First-principles data

## PtNiSi2 (Pmn21)
GGA-PBEsol results
ΔH_f: -0.6 eV/atom

## D03 Fe3Ga (Fm-3m)
r²SCAN results
magnetic moment: 1.9 μB/atom

## HfZr2Ti2N5 (C2/m)
SevenNet-0 (machine-learned potential) results
average volume per atom: 11 Å³/atom

## Co₆HfZr₂Si₆ (No. 12), uniaxial [100] strain of -1.5%
GGA-PBE results
cell parameter a: 10.19 angstrom
lattice parameter b: 3.755 angstrom
unit-cell parameter c: 11.24 angstrom
density ρ: 7.301 g/cm^3
⟨d_NN⟩: 2.361 angstrom
distance from silicon to the closest atom in its first coordination shell: 2.228 angstrom

## HfSi₅N₈ (No. 6)
GGA-PBEsol results
electron effective mass: 0.91 m0

## Na₂H₂OSe (No. 6)
HSEsol results
calculated minimum vertical band gap: 3.873 eV

## Li₂InFeO₄ (No. 119), applied [100]–[001] shear of +1.2%
DFT-LDA results
density of states within about 0.2 eV of the Fermi energy: 0.561 states/eV per atom
spin polarization near E_F: -74.78 %
maximum spin magnetic moment on a single atom: 2.393 Bohr magnetons
E_strained − E_unstrained: 0.303 meV per atom
τ: 0.870 GPa

## BaPbTi2O6 (P4/mmm), -2.25% biaxial strain in the (001) plane
LAK results
remark: doubtful: it includes the strain energy of another functional's geometry
E_strained − E_unstrained: 38.88 meV per atom

## CsCl-type YRh
GGA-PBEsol results
longitudinal wave velocity of the polycrystalline aggregate: 4.569 km s⁻¹
transverse wave speed c_T in a polycrystalline solid: 2.132 km s⁻¹
elastic-constant Debye temperature T_D: 265.9 K

## CoNi3Si4 (R3)
GGA-PBEsol results
cell parameter a: 6.291 angstrom
unit-cell parameter c: 7.646 angstrom
density ρ: 6.602 g/cm^3
⟨d_NN⟩: 2.330 angstrom
distance from cobalt to the closest atom in its first coordination shell: 2.299 angstrom
maximum first-shell bond length around cobalt: 2.393 angstrom

## orthorhombic platinum silicide
r²SCAN results
bulk modulus K: 189 GPa

## Mn3GeO4 (Cm), +2% uniaxial strain along [010]
rev-vdW-DF2 results
cell parameter a: 4.257 angstrom
lattice parameter b: 4.200 angstrom
unit-cell parameter c: 10.56 angstrom
density ρ: 5.379 g/cm^3
⟨d_NN⟩: 2.051 angstrom
distance from germanium to the closest atom in its first coordination shell: 1.887 angstrom